Calculated properties

Br on O's site in HfZrO4 [P21] (an ordered alloy, on the 2a site with 2 Zr + 1 Hf + 1 O neighbours at a mean 2.21 Å) was studied in DFT-r2SCAN, where its Q_Bader(Br), q = +1 equals -0.58 e.